- trigonal Br3 Cs2 Rb1 (P-3m1): LDA electron effective mass 0.33 m_e
- trigonal Ge1 S1 Se5 Si2 (P3m1): r2SCAN electron effective mass 0.37 m_e
- monoclinic Ag1 Ga1 S1 Te1 (Cc): PBEsol electron effective mass 0.08 m_e
- tetragonal Al2 Ba1 Ca1 In2 Te8 (P422): r2SCAN+D4 electron effective mass 0.24 m_e
- trigonal K3 Na2 P2 Rb1 (P3m1): LDA electron effective mass 0.13 m_e
- cubic Cd1 In4 Mg1 O8 (F-43m): r2SCAN electron effective mass 0.23 m_e
- cubic Cs2 F6 P1 Rb1 (Fm-3m): SCAN (remark: doubtful) electron effective mass 1.14 m_e
- MgPb2SnTe2S2 (P2/m): HSE06 (remark: doubtful: the gap is so narrow that the bands may be inverted) electron effective mass 0.16 m_e
- tetragonal Li1 Na1 S1 (P4/nmm): PBEsol electron effective mass 0.31 m_e
- monoclinic Cd1 Hg2 S1 Te3 Zn1 (Cm): HSE06 electron effective mass 0.07 m_e
- rhombohedral As2 Ga6 In1 P5 (R3m): r2SCAN+rVV10 electron effective mass 0.12 m_e
- orthorhombic SrSiO3 (strontium metasilicate) (P212121): r2SCAN electron effective mass 0.44 m_e
- SnGeS4 (I-4): PBEsol electron effective mass 0.33 m_e
- Al2IBr (C2/m): r2SCAN+D3(BJ) electron effective mass 0.56 m_e
- MgPb2S2Se (I4/mmm): LDA electron effective mass 0.24 m_e
- trigonal Hg1 Mg3 Te6 Zn2 (P3m1): LDA electron effective mass 0.09 m_e